First-principles data

With r2SCAN, we obtain for AsCaIrO6 (No. 163) a net spin moment of 0.00 μB/atom.
With r2SCAN+rVV10, we obtain for C16H15NO (No. 1) a modulus of elasticity in shear of 4.4 GPa, an elastic modulus (E) of 11.7 GPa, a Poisson's ratio of 0.33, a density of 1.34 g cm⁻³, a bulk modulus under hydrostatic loading of 10.4 GPa and an AU of 3.9.
With r2SCAN, we obtain for AsBiGa2O6 (No. 15) a principal component of the electric field gradient at the bismuth site of 24.3 ×10²¹ V/m², a (Vxx − Vyy)/Vzz at the Bi site of 0.95, a Bi NQCC (absolute value) of 248 MHz, a highest-frequency Bi NQR line of 38.2 MHz, a principal component of the electric field gradient at the gallium site of 7.32 ×10²¹ V/m² and a (Vxx − Vyy)/Vzz at the Ga site of 0.72.
With r2SCAN, we obtain for Al4CaPd2Y (No. 38) a volume-specific absorption cross-section σ_abs/V of a small sphere in H₂O (400–700 nm) of 19 μm²/μm³ and a volume-specific absorption cross-section σ_abs/V of a small sphere in H₂O (700–1350 nm) of 6.7 μm²/μm³.
With r2SCAN, we obtain for CoIr (Pmmn) a minimum Co–Ir interatomic distance of 2.51 Å.
With r2SCAN, we obtain for As2BaO8Zr (No. 12) an elastic constant C11 of 62.1 GPa, an elastic constant C12 of 39.1 GPa, an elastic constant C13 of 22.3 GPa, an elastic constant C22 of 163 GPa, an elastic constant C23 of 49.8 GPa and an elastic constant C33 of 100 GPa.
Calculations on ClCo2La2 (No. 187) with r2SCAN yield a N(EF) of 0.60 per eV per atom.
Calculations on Ga2InPd (No. 63) with r2SCAN yield a B0 of 92 GPa.